When the bond-breaking step CH₃OH* → CH₃* + OH* on Ir(111) with a pre-adsorbed (Cp) layer of 1.9 nm⁻² (surface cell area 1.61 nm²) is calculated with r2SCAN+rVV10//rev-vdW-DF2 (remark: the same calculation in rev-vdW-DF2 missed its lab check on clean surfaces' barriers; the layer has a lower arrangement that the search missed), the activation energy from the adsorbed reactant is 1.90 eV, the reverse activation barrier from the separately adsorbed products is 2.28 eV and the transition-state energy relative to the gas-phase reactant is 1.27 eV. When cyclo[C(CHCH₂)CH(O)CHCHCH]_ads → cyclo[C(CHCH)CH(O)CHCHCH]_ads + H_ads at the rhodium (100) surface is calculated with r2SCAN+rVV10//rev-vdW-DF2 (remark: the same calculation in rev-vdW-DF2 missed its lab check), the activation energy from the adsorbed reactant is 0.41 eV. When the reaction NH3* → NH2* + H* on Mo(110) precovered with 1.1 PhMe per nm² (1.75 nm² cell) is calculated with rev-vdW-DF2 (remark: this method missed its lab check on clean surfaces' barriers), the activation energy from the adsorbed reactant is 0.67 eV and the reverse activation barrier from the separately adsorbed products is 1.62 eV.